Simulation summary

(10-11)-oriented Hf2NbMn8Al surface (space group P3m1)
functional: r2SCAN
surface energy per unit area: 2.14 J/m²

FePdSb6 (space group C2/m)
functional: r2SCAN+rVV10
ρ_calc: 7.60 g/cm³
E_hull (compound itself excluded from the hull): -10 meV per atom
cohesive energy of the solid: 3.41 eV/atom
total density of states (TDOS) at E_F: 0.00 per eV per atom